Simulation summary

Task: estimate the r²SCAN+rVV10 result for HBr-covered GaAs(110) (2.2 HBr/nm², initially bare) (1.35 nm² cell) (remark: this method missed its lab check on level shifts).
Answer: vacuum-referenced VBM of the slab's upper half -5.80 eV and local LUMO energy in the slab's upper half (vacuum level as zero) -4.40 eV

Task: estimate the r²SCAN+rVV10 result for a rearranged form of fluorinated monoclinic HfO2(-111), with F, after adsorbing 0.8 HF per nm² (1.31 nm² cell) (remark: a rebuilt layer, which a real surface needn't reach).
Answer: vacuum-referenced VBM of the slab's upper half -9.51 eV and local LUMO energy in the slab's upper half (vacuum level as zero) -3.98 eV

Q: What does r²SCAN+rVV10 give for GaN(10-10) carrying 2.0 × 10¹⁴ HF cm⁻² on a termination of one OH per top Ga and one H per top N (0.99 nm² cell) (remark: a rebuilt layer, which a real surface needn't reach)?
A: The vacuum-referenced VBM of the slab's upper half is -6.14 eV and the local LUMO energy in the slab's upper half (vacuum level as zero) is -3.27 eV.